Calculated properties

formula, case, theory, remark, result
the aqueous cleavage of the Si-O bond of SiF3-OSi(OH)3 (a cluster model of SiO2) by acid hydrolysis with H3O⁺, "4 further explicit waters, etchant at 1 mol/L, associative path", PBE0-D3(BJ)/SMD//B3LYP-D4, "this method missed its lab check; probably too high, as the hydronium must stay beside the bond", "Gibbs free energy of the reactant complex relative to the separated reactants at 25 °C 20.7 kJ mol⁻¹; G(TS1) − G(separated reactants) for Si–O formation at 25 °C 37.2 kJ mol⁻¹; ΔG of the first intermediate (adduct) vs. separated reactants at 25 °C 27.6 kJ mol⁻¹; relative free energy at 25 °C of the adduct formed as the second intermediate, with the sum of the isolated reactants set to zero 33.2 kJ mol⁻¹; ΔG(TS3, H transfer) vs. separated reactants at 25 °C 47.7 kJ mol⁻¹; Int3 adduct free energy vs. free reactants (25 °C) 47.5 kJ mol⁻¹"
4H-SiC, "magnesium–carbon defect pair (Mg_Si–Cᵢ), Si site with quasi-cubic stacking, spin magnetic moments of 0 μB in the +2 charge state and 1 μB in the +1 charge state, with the +2 state in a metastable atomic configuration", DFT-r2SCAN, "it has rearranged away from the named sites; the same atoms are lower as another defect; such barriers missed their lab check, and real ones can be far lower", "Marcus activation energy for electron capture by the defect in charge state +2 2.35 eV; height of the crossing point above the initial-state minimum in the configuration coordinate diagram, hole capture at q = +1 0.10 eV; hole capture barrier from Marcus theory (initial charge state +1) 0.10 eV"
Pca2₁ HfO₂ with an uncompensated oxygen-vacancy concentration of 3.12% of the O sublattice, "biaxially strained (+2%) (111) film, Hf₃₂O₆₂ cell, single-domain reversal with the polar and non-polar spacer layers swapping roles", DFT-r2SCAN, not checked against measurements, "energy offset of the reversed-polarization state from the starting state, without dopant migration 17.1 meV per formula unit; spontaneous polarisation along c, taken as half the switched charge 46.7 μC cm⁻²"
Co(0001) (clean surface), "surface Co atom (bonded to H and 9 Co; level with the adsorbate-free surface's top heavy atom; one of 2 alike) beside the adsorbed product of the step H2O → OH* + H* (H2O dissociates at a bond to H), adsorbate coverage of 1.19 per nm²", RPBE ΔSCF on r²SCAN+rVV10 geometries, the product may have lower forms; about the mean of a spin-split line, Co 2p3/2 BE shift from the substrate signal -0.17 eV
"thermal ALD of Pt on Pt(111) from Pt(acac)2, then Al(CH3)3", "doses: 10 Pa for 2 s then 100 Pa for 10 s, with 5 s purges, acac: acetylacetonate", a mean-field microkinetic model on optB88-vdW//rev-vdW-DF2 (worse than guessing on published processes), "this model missed its lab check; the model has no sink for the precursor's carbon, so any that stays limits growth; saturation is unsure, as dense layers rebuild the surface; no growth of Pt, with solid C favoured; that may be false, as this functional puts deposition too far uphill; the co-reactant alone keeps depositing its own metal", net Pt atom uptake per ALD cycle at 200 °C 0.00 atoms/nm²
w-AlN, "carbon–sulfur defect pair (CN–SN), ground-state structure at each charge state q", DFT-HSE06, the pair may not be bound; not checked against measurements, "shift of the defect formation energy on -1.5% hydrostatic volume change, q = +2, Fermi level pinned at the valence band maximum 272 meV; shift of the defect formation energy on +1.5% hydrostatic volume change, q = +2, Fermi level pinned at the valence band maximum -278 meV; ΔE_form (-2% biaxial strain, (001) plane, q = +2, EF at VBM) 449 meV; ΔE_form (+2% biaxial strain, (001) plane, q = +2, EF at VBM) -448 meV; formation enthalpy change of the defect in charge state +2 with uniaxial loading along [100] to -1% strain, preferred orientation, Fermi energy at the valence-band edge 58 meV; formation enthalpy change of the defect in charge state +2 with uniaxial loading along [100] to +1% strain, preferred orientation, Fermi energy at the valence-band edge -95 meV"
reaction (CH3)2NNH2* → N(CH3)2* + NH2* on Ru(0001) precovered with 2.9 tmm per nm², "1.02 nm² cell, tmm: trimethylenemethane", harmonic transition-state theory on rev-vdW-DF2, "this method missed its lab check on clean surfaces' barriers; any barrier to entering the layer is left out; may be too fast, as any rise to the separated fragments isn't counted", "log10 γ (reaction probability per gas-phase collision with the surface, no blocking by the layer, 300 °C) -5.3"
Si3N4 on Si(001), "Si atom (bonded to 1 H at 1.48 Å, 2 N at 1.73 to 1.75 Å and 1 Si at 2.41 Å; bonded to the added H; 0.2 Å into the amorphous Si3N4 from the interface) at interstitial H (charge -1; 0.8 Å into the Si from the interface) in a stack", r²SCAN ΔSCF on HSE06 geometries, atoms' shifts narrowly missed their lab check; one small model of the interface; the frozen core made Si's shifts 12% too large in test molecules; includes this model's interface dipole, Si 2p CLS vs. the average BE inside defect-free Si 0.68 eV
Sn on one Si site 5.4 Å below the Si-terminated C49-TiSi₂(021) surface, a<c<b cell choice, rev-vdW-DF2, this method missed its lab check on pure metals; the real surface would probably be partly covered by its own adatoms, "energy change on replacing one silicon atom with tin (source: solid α-tin, sink: solid silicon) 1.49 eV"
the gas-phase oxidative addition Ru(cod)(CO)2 + CH3CH2I → Ru(C2H5)(cod)I(CO)2, "cod: 1,5-cyclooctadiene", PBE0-D3(BJ)//ωB97X-D3(BJ), the same calculation in ωB97M-V missed its lab check on activation energies; backside and radical paths weren't searched, activation enthalpy at 298 K relative to the separated reactants on the singlet surface 57.7 kJ mol⁻¹
α-cristobalite SiO₂(101) slab with 4.9 single Si–OH groups per square nanometer of surface, "reaction O-NbF4* + H2O → O-NbF3(OH)* + HF (co-reactant's ligand exchange; following O-H* + NbF5 → O-NbF4* + HF; the grafted Nb is bonded to one O and one OH of the surface), 1.63 nm² supercell", transition-state theory on HSE06-D3(BJ)//r²SCAN+rVV10 with a CCSD(T) cluster correction, r2SCAN+rVV10 missed its lab check on barriers; the products lie above the transition state, log10 of the rate constant (s⁻¹) for reaction from the adsorbed state at 400 °C 5.8
a-As₂Se₃, "reaction As-Se + NH3 → As-NH2 + H-Se of one molecule with one As-Se bond, at one 2.43 Å bond selected for low transition-state and product energies, attacked As coordinated by 3 Se, leaving Se by 2 As, As–Se–As angle 91°", PBE0-D3(BJ) on r²SCAN+rVV10 geometries, not checked against measurements; a learned potential made the glass, energy of the pre-reaction complex relative to the gas-phase molecule and the bare glass -0.31 eV
a-GeSe, "reaction Ge-Se + HF → Ge-F + H-Se of one molecule with one Ge-Se bond, for one 2.4 Å Ge–Se bond selected for low product energy, attacked Ge coordinated by 4 Se, leaving Se by 2 Ge, Ge–Se–Ge angle 94°", rev-vdW-DF2 on r²SCAN+rVV10 geometries, "barely checked against measurements; a learned potential made the glass; other bonds change too; probably about 0.2 eV too low, to judge by coupled cluster on molecules", energy of the activated complex relative to the free gas and the bare glass 0.67 eV; activation energy Ea from the lowest-energy pre-reaction state at the bond 0.81 eV
"(111)-oriented CoSi₂ with a bare surface ending in the atomic planes Si, Co, Si", "C atom (bonded to 3 H and N; C-N 1.45 Å; one of 2 alike) of intact adsorbed Ta(NMe2)5, adsorbate coverage of 0.91 per nm²", r²SCAN ΔSCF on r²SCAN+rVV10 geometries, "not checked against measurements; at best metastable, as a reacted form is lower", "initial-state part of the C 1s shift (relative to C bonded to 3 H and N in gaseous Ta(NMe2)5, after adding the adsorbate-free surface's work function) 2.30 eV"
unmodified gold (111), "ordered monolayer of the thiol C11H24OS (R-SH → RS* + ½ H2, R = 11-hydroxyundecyl)", BEEF-vdW on rev-vdW-DF2 geometries, "not checked against measurements; without the metal adatoms that real thiolates bind; without the herringbone reconstruction; a small difference, which magnifies errors", "ΔE per added molecule (3.92 → 4.58 molecules/nm², ΔE < 0 favorable) -0.8 eV; ΔE per added molecule (4.58 → 5.49 molecules/nm², ΔE < 0 favorable) 0.2 eV"
amorphous InGaO_x (In/Ga = 1/5), "In atom (bonded to 5 O; 2.59 Å from the defect) at an O vacancy holding one H (charge +1; as H on metal; the missing O was bonded to 1 In and 2 Ga; nearest metals Ga at 1.7 Å, Ga at 1.8 Å, In at 2.6 Å, Ga at 3.3 Å and In at 3.7 Å)", DFT-r2SCAN, "such values missed their lab check, which had only other elements; a learned potential made the glass", ¹¹⁵In NMR quadrupolar coupling parameter C_Q -271 MHz; EFG asymmetry parameter η 0.73